DFT results

## AgWHf in P4/nmm, tetragonal
BEEF-vdW results
density of states within about 0.4 eV of the Fermi level: 0.475 states/eV per atom

## BiCdK in P4/nmm, tetragonal
DFT-LDA results
remark: doubtful: differences from other cells or methods may come from unequal k-meshes, smearings or other settings
shear modulus (Hill average): 12.85 GPa
Young's modulus (Hill average): 33.77 GPa
elastic constant C11: 59.23 GPa
elastic constant C12: 21.08 GPa
elastic constant C44: 7.80 GPa

## Zn$_{2}$MgO$_{3}$(11$\bar{2}$0) surface in P$\bar{3}$m1, trigonal, 9.0 Å film
HISS results
ionization energy: 6.3 eV

## Sn$_{4}$Au$_{5}$(0 0 1) surface in I4/m, tetragonal, 4.1 Å film
GGA-PBEsol results
mean distance to the nearest neighbour: 2.685 Å
distance between the film's outermost nuclei: 2.988 Å
shortest distance between two atoms: 2.663 Å

## MgRb$_{2}$Cl$_{2}$Br$_{2}$(1 0 0) surface in I4/mmm, tetragonal, 12.5 Å film
HSEsol results
ionization energy: 6.5 eV

## Tl$_{5}$Br$_{4}$I(1 1 0) surface in I4/mmm, tetragonal, 13.3 Å film
GGA-PBEsol results
calculated smallest direct gap: 2.099 eV

## IrCs$_{3}$H$_{6}$(1 1 0) surface in Fm$\bar{3}$m, cubic, 12.7 Å film
GGA-PBEsol results
surface energy: 0.3 J/m2

## NiNbSi$_{2}$ in P4/nmm, tetragonal
DFT-LDA results
density of states within about 0.4 eV of the Fermi level: 0.584 states/eV per atom
largest spin moment on one atom: 0.000 μB